(010)-oriented Sr$_2$AgGe$_2$ surface (space group C2/m, #12), thickness t = 9.3 Å / hybrid DFT (HSE06) / work function 2.86 eV
(001)-oriented RhAsP surface (space group P2$_1$/c, #14), thickness t = 11.0 Å / HSEsol / work function 5.06 eV
(110)-oriented RhAuCuZn surface (space group F$\bar{4}$3m, #216), thickness t = 8.5 Å / DFT (r2SCAN) / work function 4.84 eV
(010)-oriented BaZnIn surface (space group C2/m, #12), thickness t = 7.5 Å / DFT (LDA) / work function 2.45 eV
(110)-oriented Ca$_3$CuN$_2$O surface (space group P4/mmm, #123), thickness t = 12.3 Å / DFT (r2SCAN) / work function 3.37 eV
(10$\bar{1}$0)-oriented Zr$_6$ZnSb$_2$ surface (space group P$\bar{6}$2m, #189), thickness t = 6.6 Å / hybrid DFT (HSE06) / work function 3.55 eV
(10$\bar{1}$0)-oriented Zr$_3$IrRh$_2$Zn$_3$ surface (space group P$\bar{6}$2m, #189), thickness t = 18.8 Å / DFT (r2SCAN) / work function 3.87 eV
(100)-oriented NdIrSi$_3$ surface (space group I4mm, #107), thickness t = 4.2 Å / DFT-PBEsol / work function 4.31 eV
NiAl2 (space group C2/m), (100) surface, 19.2 Å film / DFT (LDA) / work function 4.60 eV
(11$\bar{2}$0)-oriented Y$_3$Sb$_2$Se surface (space group P$\bar{3}$m1, #164), thickness t = 8.5 Å / hybrid DFT (HSE06) / work function 3.46 eV
(101)-oriented HfSb$_2$ surface (space group I4/mcm, #140), thickness t = 11.3 Å / optB88-vdW / work function 4.42 eV
TaMo$_3$S$_4$Se$_4$, isolated sheet / vdW-DF-C09 (remark: doubtful) / work function 5.60 eV
(100)-oriented TaSn$_2$ surface (space group Fddd, #70), thickness t = 8.4 Å / hybrid DFT (HSE06) / work function 4.15 eV
(001)-oriented SrMg$_2$Pt surface (space group Cmcm, #63), thickness t = 8.1 Å / DFT (r2SCAN) / work function 3.19 eV
(110)-oriented La$_3$Ag$_2$Al$_4$ surface (space group C2/m, #12), thickness t = 8.5 Å / MS0 / work function 3.22 eV
(001)-oriented Y$_2$Pt surface (space group Pnma, #62), thickness t = 17.4 Å / DFT-PBEsol / work function 2.91 eV